SnH4 (C2/c), at 2 GPa by HSE06+D3 → average volume per atom 12.4 Å³ per atom
Mg₆IrCu₂ (P3̄m1, #164) by DFT (PBEsol) → average volume per atom 16.9 Å³ per atom
W₆AlSi (Pm3̄, #200) by SevenNet-0 (machine-learned potential) → average volume per atom 15.4 Å³ per atom
Ba₂AlNbO₆ (Fm3̄m, #225), -1.2% [111] uniaxial strain by DFT (r2SCAN) → average volume per atom 12.6 Å³ per atom
Ba₂AgCuAs₂ (P6̄m2, #187) by SevenNet-0 (machine-learned potential) → average volume per atom 27.3 Å³ per atom
CrB-type YGe (Cmcm, #63), -3.6% [100] uniaxial strain by PET-OMat-S (machine-learned potential) → average volume per atom 22.7 Å³ per atom
MnFeSi₈ (Cmmm, #65) by hybrid DFT (HSE06) (remark: doubtful) → average volume per atom 14.2 Å³ per atom
Al₂ZnGeO₆ (R3, #146) by DFT (PBEsol) → average volume per atom 9.2 Å³ per atom